Computed values

## PtZnSr₂O₆ in I4/m, tetragonal
r2SCAN results
cell volume per atom: 12 Å³ per atom